compound, symmetry, theory, remark, result
BiCuVO6, "P-31m, #162", r2SCAN+rVV10, the magnetic order is undecided, maximum atomic magnetic moment μ_max 0.59 Bohr magnetons; magnetisation μ0M 0.11 T; absolute spin polarisation at the Fermi level 75 %; FM stabilisation energy against the most favourable competing order 3 meV per magnetic atom
NiGa2ZrN4, "Cm, #8", r²SCAN, the magnetic order is undecided, maximum atomic magnetic moment μ_max 1.45 Bohr magnetons; magnetisation μ0M 0.25 T
CsKCoH3, "P3m1, #156", r²SCAN, -, maximum atomic magnetic moment μ_max 1.77 Bohr magnetons; magnetisation μ0M 0.09 T; absolute spin polarisation at the Fermi level 33 %
Hf2Zr2CrFeAl6, "P-3m1, #164", r²SCAN, -, maximum atomic magnetic moment μ_max 2.98 Bohr magnetons; magnetisation μ0M 0.06 T; absolute spin polarisation at the Fermi level 46 %; FM stabilisation energy against the most favourable competing order -61.6 meV per magnetic atom
Co5SiP2, "P3, #143", r2SCAN+rVV10, the magnetic order is undecided, maximum atomic magnetic moment μ_max 0.74 Bohr magnetons; magnetisation μ0M 0.06 T; absolute spin polarisation at the Fermi level 4 %
Mn4GaGeW2O12, "P-1, #2", r2SCAN+U, -, maximum atomic magnetic moment μ_max 4.18 Bohr magnetons; magnetisation μ0M 0.00 T; FM stabilisation energy against the most favourable competing order -46 meV per magnetic atom
RuWO6, "P-1, #2", r2SCAN+rVV10, -, maximum atomic magnetic moment μ_max 0.82 Bohr magnetons; magnetisation μ0M 0.00 T; absolute spin polarisation at the Fermi level 0.00 %
MnInSi, "P4/nmm, #129", r²SCAN, -, maximum atomic magnetic moment μ_max 3.15 Bohr magnetons; magnetisation μ0M 0.00 T; absolute spin polarisation at the Fermi level 0.00 %; FM stabilisation energy against the most favourable competing order -22 meV per magnetic atom